compound & case & method & remark & thermodynamic energy threshold E$_{thr}$ at 0 K [eV] \\
\hline
reaction ZrOBr(g) + e⁻ → ZrBr(g) + O⁻(g) & - & PBE0-D3(BJ)//ωB97X-D3(BJ) & not checked against measurements; a ground state's spin is unsure & 6.27 \\
the gas-phase dissociative electron attachment e⁻ + MoO2EtCl → MoO2Et⁻ (rearranged) + Cl & - & ωB97M-V//ωB97X-D3(BJ) & not checked against measurements & 1.49 \\
gas-phase dissociative ionization e⁻ + HfCpCl → HfCl + Cp⁺ + 2 e⁻ & - & PBE0-D3(BJ)//ωB97X-D3(BJ) & not checked against measurements; a ground state's spin is unsure & 12.94 \\
gas-phase dissociative ionization e⁻ + c-C6H12 → C6H11⁺ (SMILES [CH]1CCCCC1) + H + 2 e⁻ & parent molecule: cyclohexane & PBE0-D3(BJ)//ωB97X-D3(BJ) & - & 11.01 \\